Computed values

OH-terminated amorphous Al2O3 (7.2 OH nm⁻²), reaction OH* + ethanedithiol → C2H5S2* + H2O (ethanedithiol = 1,2-ethanedithiol), surface cell area 1.11 nm² by r²SCAN+rVV10 (remark: one patch of a glass that a learned potential made; the slab has a lower form) → q_Bader of the reacting Al atom at the transition state 2.58 e, q_Bader of the reacting O atom at the transition state -1.34 e, q_Bader of the reacting S atom at the transition state -0.62 e, q_Bader of the reacting H atom at the transition state 0.58 e